WC predicts that MnSrO3 in P6_3/mmc has a highest spin moment of any atom of 2.548 Bohr magnetons. Measurements on MnSrO3 (cubic perovskite, Pm-3m) find an ordered moment of 2.6 μB (for Mn).

DFT-LDA predicts that CeCuZnP2 in P3m1 has a highest spin moment of any atom of 0.720 Bohr magnetons.

DFT-LDA gives SnCoCu2 in Cmcm (remark: doubtful) a highest spin moment of any atom of 0.288 Bohr magnetons.

r2SCAN+rVV10 predicts that an ultrathin sheet of Bi2MnTe4 (2L, parallel orientation, Te eclipsing Te) has a highest spin moment of any atom of 4.331 Bohr magnetons.

WC gives CeLaBr6 in P-6 a highest spin moment of any atom of 0.999 Bohr magnetons.

rev-vdW-DF2 predicts that an ultrathin sheet of CrPCl (bilayer, parallel stacking, P over Cl) has a highest spin moment of any atom of 2.349 Bohr magnetons and a bilayer E_bind per unit area of 0.254 J m⁻².

HSE predicts that an ultrathin sheet of CoI2 (two stacked monolayers, same orientation, iodine above deeper-lying iodine) has a highest spin moment of any atom of 1.335 Bohr magnetons.

DFT-LDA gives SnCo2V in Fm-3m a highest spin moment of any atom of 0.857 Bohr magnetons.

HSE predicts that an ultrathin sheet of VS2 has a highest spin moment of any atom of 1.142 Bohr magnetons.

LDA+U predicts that alpha-FeSO4 has a highest spin moment of any atom of 3.799 Bohr magnetons. Experiment gives FeSO4 (Cmcm) an ordered moment of 4.1 μB (CrVO4 type, for Fe).

GGA-PBE gives CuNiPt in P3m1 a highest spin moment of any atom of 0.568 Bohr magnetons.

DFT-LDA predicts that Heusler Co2FeGe in Fm-3m has a highest spin moment of any atom of 2.696 Bohr magnetons.